compound & symmetry & case & functional & remark & result \\
\hline
sapphire (aluminum(III) oxide) & - & C atom occupying an O lattice site neighboring a Zr atom occupying an Al lattice site, charge +1, atom: O with 3 Al at 1.81 to 2.11 Å and 1 Zr at 1.98 Å, 2.0 Å from the defect & PBEsol ΔSCF on r2SCAN geometries & such values missed their lab check & O 1s core-electron binding energy shift (ΔCEBE) relative to the pristine lattice 0.19 eV \\
monoclinic HfO2 & P21/c & Sc on Hf's site next to Zr on Hf's site, charge -1, atom: O with 1 Zr at 2.02 Å, 1 Sc at 2.07 Å and 1 Hf at 2.10 Å, 2.0 Å from the defect & r2SCAN ΔSCF & such values missed their lab check & O 1s core-level shift relative to the same site in the perfect crystal -0.55 eV; O 1s XPS chemical shift vs. the mean of all oxygen sites in the defect-free crystal -0.79 eV; initial-state O 1s binding-energy shift with respect to the corresponding site in the pristine crystal -0.44 eV; final-state contribution to the O 1s core-level shift relative to the same site in the perfect crystal -0.11 eV \\
bare GaN(10-10) & - & O atom (bonded to O, and to Ga of the surface) of intact adsorbed O2, coverage 1.01 per nm² & HSE06 ΔSCF on r2SCAN+rVV10 geometries & not checked against measurements; less sure, as electrons probably drifted into a level that the hole pulls down & O 1s core-level shift with respect to O bound to 2 H atoms in gaseous H2O -3.94 eV \\
amorphous GaZnO_x (Ga/Zn = 1/2) & - & O atom (neighbours Ga at 1.96 Å (which has 4 O), Zn at 2.02 Å (4 O), Ga at 2.07 Å (4 O), Zn at 2.10 Å (4 O); 2.48 Å from the defect) at an O vacancy (charge +2; the missing O was bonded to 1 Ga and 3 Zn; nearest metals Ga at 2.1 Å, Zn at 2.3 Å, Zn at 2.4 Å, Zn at 2.5 Å and Zn at 3.2 Å) & LAK ΔSCF on r2SCAN geometries & not checked against measurements; a learned potential made the glass; without the cell's charged background, about 0.2 eV higher per unit of positive charge & O 1s core-level binding energy shift relative to the O average in the defect-free film 0.90 eV \\
SiO2 on the polar faces of 4H-SiC (model 3) & - & O atom (bonded to 2 Si at 1.64 to 1.66 Å with an angle of 135°; 2.6 Å from the defect's centre; 1.7 Å into the amorphous SiO2 from the interface at the C face (000-1) of 4H-SiC) at an O vacancy (charge 0; 1.7 Å into the amorphous SiO2 from the interface at the C face (000-1) of 4H-SiC) in a stack & HSE06 ΔSCF & atoms' shifts narrowly missed their lab check; one small model of the interface & O 1s core-level shift relative to the same atom in the defect-free structure -0.32 eV \\
amorphous GaZnO_x (Ga/Zn = 1/1) & - & O atom (neighbours Ga at 1.83 Å (which has 4 O), Zn at 1.89 Å (4 O), Zn at 1.90 Å (4 O)), quenched, defect-free, sample ID 3 & LAK ΔSCF on r2SCAN geometries & not checked against measurements; a learned potential made the glass & O 1s core-level binding energy shift relative to the O average in the defect-free film -0.24 eV \\
a-InGaZnO (In:Ga:Zn = 2:3:1) & - & O atom (neighbours Ga at 1.83 Å (which has 4 O), Ga at 1.85 Å (4 O), In at 2.27 Å (6 O); H at 2.21 Å; 2.22 Å from the defect) at interstitial H (charge -1; as H on metal; nearest metals Ga at 1.5 Å, Ga at 2.5 Å, Ga at 2.7 Å, In at 2.9 Å and In at 3.2 Å) & HSE06 ΔSCF on r2SCAN geometries & not checked against measurements; a learned potential made the glass; usually not the lowest form at this charge; without the cell's charged background, about 0.2 eV higher per unit of positive charge & O 1s core-level binding energy shift relative to the O average in the defect-free film -0.08 eV \\
amorphous InGa3Zn2O8 capped with amorphous HfO2 & - & O atom (bonded to 1 H at 1.00 Å and 3 Ga at 1.97 to 2.20 Å; bonded to the added H; 3.2 Å into the amorphous InGa3Zn2O8 from the interface) at Ti on Ga's site with added H (charge +2; 2.7 Å into the amorphous InGa3Zn2O8 from the interface) in a stack & PBEsol ΔSCF on HSE06 geometries & atoms' shifts narrowly missed their lab check; one small model of the interface; includes a wider rearrangement of the stack & O 1s core-level shift relative to the same atom in the defect-free structure 1.05 eV; ΔEB^initial(O 1s) vs. the same atom without the defect 0.70 eV; final-state term of ΔEB(O 1s) relative to the same atom in the defect-free model 0.35 eV \\
hexagonal La2O3 & P-3m1 & Hf on La's site next to Y on La's site, charge +1, on the O site with 4 La at 2.37 to 2.45 Å, atom: O with 1 Hf at 2.16 Å, 1 Y at 2.54 Å and 3 La at 2.62 to 3.00 Å, 2.2 Å from the defect & HSE06 ΔSCF on r2SCAN geometries & such values missed their lab check & O 1s core-level shift relative to the same site in the perfect crystal 0.53 eV; O 1s XPS chemical shift vs. the mean of all oxygen sites in the defect-free crystal 0.27 eV \\
amorphous Ga-Zn oxide (Ga:Zn = 5:1) & - & O atom (neighbours Ga at 1.81 Å (which has 4 O), Zn at 1.96 Å (4 O), Zn at 2.13 Å (6 O)), defect-free, quenched sample 5 & r2SCAN ΔSCF & not checked against measurements; a learned potential made the glass & O 1s core-level binding energy shift relative to the O average in the defect-free film -0.62 eV \\
amorphous InZnO_x (In/Zn = 1/3) & - & O atom (of a hydroxyl; neighbours Zn at 2.12 Å (which has 4 O), In at 2.21 Å (6 O), In at 2.27 Å (4 O); H at 0.969 Å; 0.97 Å from the defect) at an O vacancy holding two H (charge +2; as one H on metal and a hydroxyl; the missing O was bonded to 1 In and 3 Zn; nearest metals In at 1.9 Å, Zn at 2.2 Å, Zn at 2.2 Å, Zn at 2.3 Å and In at 3.3 Å) & HSE06 ΔSCF on r2SCAN geometries & a learned potential made the glass; without the cell's charged background, about 0.2 eV higher per unit of positive charge & O 1s core-level binding energy shift relative to the O average in the defect-free film 2.04 eV \\
a-InGaZnO (In:Ga:Zn = 1:3:6) & - & O atom (of those within 4 Å) whose 1s level changes most at interstitial H (charge -1) & r2SCAN ΔSCF & not checked against measurements; a learned potential made the glass; without the cell's charged background, about 0.2 eV higher per unit of positive charge; some sites include a lasting rearrangement of the glass; most sites probably have a lower form & O 1s BE shift vs. the defect-free film's O mean (average of 32 sites) -0.25 eV; XPS binding-energy shift of O 1s from the oxygen average in the defect-free film (lowest value among 32 sites) -0.94 eV; O 1s core-level shift (CLS) from the mean O 1s BE of the defect-free film, maximum across 32 sites 0.77 eV; ΔBE(O 1s) vs. the defect-free film's O mean, avg. of the 5 sites bonded to 2 Ga + 1 Zn -0.08 eV; ΔBE(O 1s) vs. the defect-free film's O mean, avg. of the 9 sites bonded to 1 Ga + 2 Zn -0.46 eV; ΔBE(O 1s) vs. the defect-free film's O mean, avg. of the 7 sites bonded to 1 Ga + 3 Zn 0.02 eV \\
Si(100)-(2×1) with the dangling bond of every dimer atom saturated by one Cl & - & O atom (in C4H12O4Ti; bonded to C and Ti; O-C 1.40 Å, O-Ti 1.77 Å) of reacted Ti(OMe)4 (turned into C4H12ClO4Ti (with Cl from the slab, on Si)), coverage = 0.85/nm2 & PBEsol ΔSCF on r2SCAN+rVV10 geometries & not checked against measurements; other products may be lower & core-level O 1s binding-energy shift (relative to O bonded to C and Ti in gaseous Ti(OMe)4) 0.15 eV \\
Si(001) with an overlayer of SiO2 & - & O atom (bonded to 2 Si at 1.64 Å with an angle of 145°; 5.0 Å from the defect's centre; 0.7 Å into the Si from the interface) at P on Si's site with added H (charge 0; 3.2 Å into the Si from the interface) in a stack & r2SCAN ΔSCF on HSE06 geometries & atoms' shifts narrowly missed their lab check; one small model of the interface & O 1s core-level shift relative to the same atom in the defect-free structure 0.02 eV \\
4H-carborundum & - & O atom occupying a C lattice site neighboring interstitial H, 4H polytype, charge -1, on the C site with 4 Si at 1.89 Å, atom: O with 2 Si at 1.63 to 1.70 Å, part of the defect & r2SCAN ΔSCF & such values missed their lab check & O 1s core-level binding energy shift relative to substitutional O on the C site in charge state +2 -3.57 eV; initial-state contribution to the O 1s core-level shift relative to substitutional O on the C site in charge state +2 -4.12 eV; final-state relaxation contribution to the O 1s BE shift (reference: O on the C sublattice at charge +2) 0.55 eV \\
hydroxylated w-ZnO(0001) with a bridging OH coverage of 5.6 nm⁻² & - & O atom (bonded to C, and to Zn of the surface; O-C 1.30 Å, O-surface Zn 2.07 Å) of intact adsorbed Mo(CO)6, coverage = 0.92/nm2 & PBEsol ΔSCF on r2SCAN+rVV10 geometries & not checked against measurements; the slab has an unscreened polarization field; a bond of the surface opens & shift in O 1s binding energy from O bonded to C in gaseous hexacarbonylmolybdenum -5.66 eV \\